DFT-LDA run on tetragonal CaTiO3 finished: maximum phonon frequency at Γ (simulation cell) = 849.8 cm-1